[RPBE//rev-vdW-DF2] H adatom on Ru(0001) with a preadsorbed methylcyclopentadienyl coverage of 1.9 nm⁻², simulation cell of 1.59 nm² in the surface plane (remark: the same calculation in rev-vdW-DF2 missed its lab check on clean surfaces; the clean surface's cell may differ in width): change in adsorption energy from the clean surface (positive if weaker) = 0.01 eV
[rev-vdW-DF2] H2O on Mo(110) with 1.7 preadsorbed C6H6 per nm², simulation cell of 1.75 nm² in the surface plane (remark: this method missed its lab check on clean surfaces; the clean surface's cell may differ in width): change in adsorption energy from the clean surface (positive if weaker) = 0.05 eV